formula	symmetry	case	functional	result
cubic MoNi3	Pm-3n, cubic	-	r2SCAN	volumetric mass density 9.611 g/cc; average nearest-neighbor distance 2.341 Å; length of lattice vector a 4.547 Å; shortest interatomic distance involving Mo 2.542 Å
Fe2Pd3Au	P4/mmm	spins alternating (100) planes	PBEsol	volumetric mass density 12.34 g/cc; average nearest-neighbor distance 2.619 Å